Simulation summary

alpha-tin / rVV10 / ν<sub>H</sub> 0.278 / empirically estimated Vickers hardness 2.777 GPa / polycrystalline longitudinal sound velocity 3.370 km s⁻¹ / polycrystalline transverse sound velocity 1.868 km s⁻¹ / θ<sub>D</sub>^el 185.3 K; vs lab value: Debye temperature = 210 K (gray, calorimetric, low-temperature limit); Sn (I41/amd): Poisson's ratio = 0.33 (293 K, annealed), Vickers hardness = 5 kgf/mm² (typical value), transverse speed of sound = 1.67 km/s (298 K); Sn (phase not stated): longitudinal speed of sound = 3.32 km/s (bulk (plate) velocity)
cesium lead chloride (CsPbCl<sub>3</sub>) (Pm-3m), lattice fixed to that of CsHgCl<sub>3</sub> / DFT-PBE / ν<sub>H</sub> 0.370; vs lab value: unstrained CsPbCl3 (cubic perovskite, Pm-3m): Poisson's ratio = 0.373 (single crystal, 323 K, isotropic Hill average from single-crystal elastic constants, ultrasonic pulse)